- SiH$_{2}$Cl$_{2}$ adsorbed on clean Ge(100)-(2×2), primitive cell, buckled dimers, molecularly adsorbed at 0.78 per nm²: RPA+rSE@PBEsol//r2SCAN+rVV10 (remark: not checked against measurements; at best metastable, as a reacted form is lower in r2SCAN+rVV10) adsorption energy, negative when adsorption is favourable -0.42 eV
- MeNHNH2 adsorbed on hydroxylated α-Al2O3(0001), with 15.3 bridging OH per nm², coverage 0.73 per nm², intact: r2SCAN+rVV10 (remark: not checked against measurements) adsorption energy, negative when adsorption is favourable -0.75 eV
- hexafluoroacetylacetone (enol) adsorbed on Ru(0001), with a full layer of H in fcc hollows, molecularly adsorbed at 0.99 per nm²: rev-vdW-DF2 (remark: not checked against measurements) adsorption energy, negative when adsorption is favourable -0.52 eV
- Cu(dmap)2 adsorbed on Al-terminated θ-CuAl2(001) precovered with 15.9 Al per nm², 1.83 nm² cell, dmap: 1-dimethylamino-2-propoxide: optB88-vdW//rev-vdW-DF2 (remark: the same calculation in rev-vdW-DF2 missed its lab check on clean surfaces; an adsorbed state may be short-lived) surface binding energy of the adsorbate, E$_{b}$ (negative if bound) -4.60 eV, weakening of adsorption relative to the clean surface (positive if weaker) 0.24 eV
- AlCl3 on the fluorinated (001) surface of monoclinic ZrO2 carrying 7.5 bridging F atoms per nm², undissociated, 0.93 molecules/nm²: RPBE-D3//r2SCAN+rVV10 (remark: not checked against measurements; counts from the monomer, though the vapour can be largely dimers) adsorption energy, negative when adsorption is favourable -1.66 eV
- InMe3 adsorbed on Si(100)-(2×1), with one OH and one H on each dimer, and every OH on the same side of the row, molecularly adsorbed at 0.85 per nm²: rev-vdW-DF2//r2SCAN+rVV10 (remark: not checked against measurements) adsorption energy, negative when adsorption is favourable -0.76 eV
- cyclo[CH2CH2CH2CH2CH2] adsorbed on Si-terminated ZrSi2(021) (axes c < a < b): r2SCAN+rVV10//rev-vdW-DF2 (remark: the same calculation in rev-vdW-DF2 missed its lab check) surface binding energy of the adsorbate, E$_{b}$ (negative if bound) -0.42 eV, ΔE$_{form}$ (ref. CH$_{4}$(g) and H$_{2}$(g)) 3.51 eV
- InMe3 adsorbed on a free monolayer of h-BN, coverage 0.74 per nm², intact: RPBE-D3//r2SCAN+rVV10 (remark: not checked against measurements) adsorption energy, negative when adsorption is favourable -0.48 eV
- Al(CH3CH(CH2)CH3)3 adsorbed on Al/Co-terminated CoAl(110) precovered with 3.8 CO per nm², surface cell area 1.6 nm²: rev-vdW-DF2 (remark: this method missed its lab check on clean surfaces; an adsorbed state may be short-lived; it may split as it lands) surface binding energy of the adsorbate, E$_{b}$ (negative if bound) -1.49 eV, weakening of adsorption relative to the clean surface (positive if weaker) 0.35 eV
- Mo(C$_{6}$H$_{6}$)$_{2}$ on O-precovered Mo(110) (half monolayer, threefold hollows, 2×1 periodicity), molecularly adsorbed at 0.89 per nm²: rev-vdW-DF2 (remark: not checked against measurements; at best metastable, as a reacted form is lower in r2SCAN+rVV10) adsorption energy, negative when adsorption is favourable -1.17 eV
- SiF$_{3}$N(CH$_{3}$)$_{2}$(ads) on HfSi(210) (Si-term., b < c < a): rev-vdW-DF2 (remark: this method missed its lab check) surface binding energy of the adsorbate, E$_{b}$ (negative if bound) -0.92 eV, formation energy relative to CH$_{4}$(g), NH$_{3}$(g), SiH$_{4}$(g), HF(g) and H$_{2}$(g) -3.49 eV
- IrI3 adsorbed on Si-terminated IrSi(011) (axes b < a < c): r2SCAN+rVV10//rev-vdW-DF2 (remark: the same calculation in rev-vdW-DF2 missed its lab check) surface binding energy of the adsorbate, E$_{b}$ (negative if bound) -5.63 eV, formation energy relative to Ir(s), HI(g) and H$_{2}$(g) -3.66 eV
- W(NtBu)2(NMe2)2 adsorbed on bare Ir(111), molecularly adsorbed at 0.63 per nm²: vdW-DF2 (remark: the same calculation in r2SCAN+rVV10 missed its lab check) adsorption energy, negative when adsorption is favourable -1.59 eV
- benzene adsorbed on amorphous SiO2 with 2.1 OSiMe3 and 2.1 OH per nm², molecularly adsorbed at 0.69 per nm²: RPBE-D3//r2SCAN+rVV10 (remark: not checked against measurements; one small patch, and a learned potential made the glass; the surface is metastable, as it has a lower form) adsorption energy, negative when adsorption is favourable -0.43 eV
- RuCp2 adsorbed on fluorinated anatase TiO2(101), with 5.2 terminal F and 5.2 bridging F per nm², molecularly adsorbed at 0.86 per nm²: r2SCAN+rVV10 (remark: not checked against measurements; the gap nearly closes, so it's sensitive to the cell and method) adsorption energy, negative when adsorption is favourable -0.92 eV
- Al(CH$_{3}$)$_{2}$Cl on Al/Ir-terminated IrAl(110): optB88-vdW//rev-vdW-DF2 (remark: the same calculation in rev-vdW-DF2 missed its lab check) surface binding energy of the adsorbate, E$_{b}$ (negative if bound) -1.87 eV, E$_{form}$ using solid Al and CH$_{4}$, HCl and H$_{2}$ gases as references -1.94 eV